Calculated properties

Compound; Method; Remark; Standard deviation over sites of the Fermi level, counted upwards from the conduction band minimum, at which the ion takes two electrons and parts into a neutral O vacancy and a distant ion (charge +1) [eV]
Cl_O in a-In2O3; DD-PBE0; "a learned potential made the glass; not checked against measurements; the sites that gave a value needn't be typical; some of the neutral vacancies are shallow in r2SCAN, and may ionise in a larger cell"; 0.12
Cl on O's site in amorphous In-Ga-Zn oxide (In:Ga:Zn = 2:1:1); HSE06 (relaxed in HSE06); "a learned potential made the glass; not checked against measurements; the sites that gave a value needn't be typical"; 0.27
Cl occupying the oxygen site in amorphous 1:1:4 In-Ga-Zn oxide; r2SCAN; "a learned potential made the glass; not checked against measurements; the sites that gave a value needn't be typical"; 0.21
Cl occupying the oxygen site in amorphous 5:1:6 In-Ga-Zn oxide; HSE06 (relaxed in HSE06); "a learned potential made the glass; not checked against measurements; some of the neutral vacancies are shallow in r2SCAN, and may ionise in a larger cell"; 0.35
F on O's site in amorphous In-Zn oxide (In:Zn = 1:5); DD-PBE0; "a learned potential made the glass; not checked against measurements; the sites that gave a value needn't be typical; some of the neutral vacancies are shallow in r2SCAN, and may ionise in a larger cell"; 0.28